Computed values

DFT-r2SCAN run on Y3ScSb2 [Immm] finished: average spin moment per Sc atom including induced moments = 1.47 μB
r²SCAN+rVV10 run on michenerite (BiPdTe) finished: number of 5s electrons per tellurium atom in filled states = 1.8, Te 5s-band center vs. EF (occupied states) = -11.71 eV, number of 5p electrons per tellurium atom in filled states = 4.2, Te 5p-band center vs. EF (occupied states) = -3.41 eV
DFT-r2SCAN run on Cu6ZnFe2Sn3S12 [I-4] finished: bulk modulus = 76 GPa
r²SCAN+U run on CeTiSbO6 [P312] finished: absolute value of the spin moment μS at the Ce site (SOC included) = 0.95 μB, spin contribution to the total magnetic moment with SOC = 0.99 μB per formula unit
DFT-r2SCAN run on BaLa2Pd9 [R-3m] finished: distance between nearest palladium atoms = 2.72 Å, La–Pd nearest-neighbor distance = 3.08 Å, Ba–Pd nearest-neighbor distance = 3.17 Å
DFT-r2SCAN run on Ti2Ni2Cu2InAl [P-4m2] finished: 11 component of the elastic stiffness tensor in Voigt notation = 268 GPa, 12 component of the elastic stiffness tensor in Voigt notation = 67.6 GPa, 13 component of the elastic stiffness tensor in Voigt notation = 134 GPa, 33 component of the elastic stiffness tensor in Voigt notation = 201 GPa, 44 component of the elastic stiffness tensor in Voigt notation = 97.7 GPa, 66 component of the elastic stiffness tensor in Voigt notation = 34.4 GPa
DFT-r2SCAN run on SrCu2In4 [Pnma] finished: DOS(EF) = 0.31 per eV per atom
r²SCAN+rVV10 run on Ba2OAtF [C2/m] finished: ΔHf = -3.02 eV per atom
DFT-r2SCAN run on CaAl2SiO6 [C2/c] finished: bulk modulus = 60 GPa
r²SCAN+rVV10 run on C13H13N4O7P [P-1] finished: number of 2p electrons per oxygen atom in filled states = 4.4, normalized first moment of the occupied O 2p projected density of states about the VBM = -3.95 eV, number of 2p electrons per nitrogen atom in filled states = 2.5, normalized first moment of the occupied N 2p projected density of states about the VBM = -6.49 eV
DFT-r2SCAN run on CaRh6Sn6 [Immm] finished: DOS at the Fermi level (SOC included) = 0.28 per eV per atom
DFT-r2SCAN run on Zr2Zn2Sn [Cmmm] finished: unscreened free-electron (Drude) plasma energy = 3.10 eV, lowest bare plasma energy over all polarisations = 2.78 eV, lowest plasmon excitation energy = 15.78 eV, solar absorptance of an opaque sample = 45 %, visible transmittance T_vis at a film thickness of 10 nm = 24 %, width of the energy range where the principal components of Re ε differ in sign = 0.00 eV